Computed values

At the WC level, KBi2NbO6 (space group R3, rhombohedral) shows a formation energy from the elements of -1.86 eV atom⁻¹.
At the DFT-PBEsol level, Pb5ZnSeTe5 (space group P3m1) (remark: doubtful: the gap is so narrow that the bands may be inverted) shows an effective mass of electrons of 0.13 m_0.